CaV2O6·4H2O [P-1] by r²SCAN => total magnetic moment per atom 0.00 μ_B/atom
tetragonal Rb$_2$MgBr$_2$Cl$_2$ [I4/mmm] by r²SCAN => total magnetic moment per atom 0.00 μ_B/atom
Zn16Sn15TeO48 [R3] by r²SCANh => computed E$_{gap}$ with SO coupling 1.67 eV, crystallographic density D$_x$ 6.89 g cm⁻³, formation energy with respect to competing phases 50 meV per atom
triclinic Zr$_2$ON$_2$ [P1], non-spin-polarized by r²SCAN => V/N 13.1 Å³ per atom